Q: What does rVV10 give for AsBrTe [P3m1, No. 156] (remark: without LO-TO splitting)?
A: The ω_max(Γ) is 216 cm^-1.

Task: estimate the GGA-PBEsol result for CuMoNbZr [F-43m, No. 216] (remark: without LO-TO splitting).
Answer: ω_max(Γ) 213 cm^-1

Task: estimate the GGA-PBEsol result for LaRu [P63/mmc] (remark: without LO-TO splitting).
Answer: ω_max(Γ) 291 cm^-1

Q: What does BEEF-vdW give for cubic titanium disulfide (remark: without LO-TO splitting)?
A: The ω_max(Γ) is 365 cm^-1.